Simulation summary

Sc7Zr5 (Cm) was studied in r²SCAN, where its mean Bader charge on scandium atoms equals 0.86 e and its mean Bader charge on zirconium atoms equals -1.15 e.
Within r²SCAN+rVV10, Y5Sb4Se (#71) is found to have a main component Vzz of the EFG tensor at Se of -2.15 ×10²¹ V/m² and an electric field gradient asymmetry η at the selenium nucleus of 0.88.
Within r²SCAN, Ti2Ir3Zn2 (C2/m) is found to have a N(EF) with SOC of 0.47 per eV per atom and an E_coh (SOC) of 5.14 eV atom⁻¹.
Within r²SCAN+rVV10, Ba6PS4 (#63) is found to have a shortest Ba–S bond length of 3.13 Å and a shortest Ba–P bond length of 3.26 Å.
Within r²SCAN shifted to the HSE06 gap, MgZnSi2As4 (#82) is found to have an ordinary-ray index of refraction at a wavelength of 589 nm of 3.59 and a real part of the refractive index for E ∥ c at 589 nm of 3.65.
Within HSE, C10H6Cl6CuN2 (#15) is found to have a theoretical VBM–CBM gap of 3.2 eV.
TiAsTe (#71) was studied in r²SCAN, where its imaginary dielectric function ε2 (interband only) at 0.5 eV equals 26, its imaginary dielectric function ε2 (interband only) at 0.75 eV equals 21, its imaginary dielectric function ε2 (interband only) at 1 eV equals 30, its imaginary dielectric function ε2 (interband only) at 1.25 eV equals 43, its imaginary dielectric function ε2 (interband only) at 1.5 eV equals 27 and its imaginary dielectric function ε2 (interband only) at 2 eV equals 20.
Within r²SCAN, La7Pd2Ag2 (#44) is found to have a mean atoms-in-molecules (AIM) basin volume for La of 29.3 Å³, a mean atoms-in-molecules (AIM) basin volume for Pd of 32.6 Å³ and a mean atoms-in-molecules (AIM) basin volume for Ag of 35.0 Å³.
Pd3Se (Cmcm) was studied in r²SCAN, where its ħω_p (intraband, unscreened) equals 3.59 eV, its minimum unscreened plasma energy over polarizations equals 3.42 eV, its plasmonic figure of merit −ε′/ε″ at 633 nm equals 0.06, its percentage of solar radiation absorbed by an opaque slab equals 40 %, its visible light transmittance of a 10 nm film equals 23 % and its width of the energy range where the principal components of Re ε differ in sign equals 0.00 eV.
Within r²SCAN, SmPt2Si2 (#129) is found to have a mean atoms-in-molecules (AIM) basin volume for Sm of 17.4 Å³, a mean atoms-in-molecules (AIM) basin volume for Pt of 23.3 Å³ and a mean atoms-in-molecules (AIM) basin volume for Si of 11.7 Å³.
Within r²SCAN, Sr3Mg7Zn4 (C2/m) is found to have an imaginary dielectric function ε2 (interband only) at 0.5 eV of 113, an imaginary dielectric function ε2 (interband only) at 0.75 eV of 68, an imaginary dielectric function ε2 (interband only) at 1 eV of 43, an imaginary dielectric function ε2 (interband only) at 1.25 eV of 32, an imaginary dielectric function ε2 (interband only) at 1.5 eV of 21 and an imaginary dielectric function ε2 (interband only) at 2 eV of 11.
TiF3 (C2/c) was studied in r²SCAN+U, where its magnetization equals 0.21 T.
Within r²SCAN, Na2Gd2Ti3O10 (#139) is found to have a magnitude of the Gd quadrupole coupling constant of 125 MHz and a highest Gd NQR frequency of 62.3 MHz.
Within r²SCAN+rVV10, C35H33NO4S (#1) is found to have an electron effective mass along a direction 9° from [101] of 16 m0.
Within r²SCAN, Hf2Si (I4/mcm) is found to have a density of electronic states at εF of 0.38 per eV per atom.
Hf4Co3Rh (R-3m) was studied in r²SCAN, where its theoretical Eg (with SOC) equals 0.00 eV.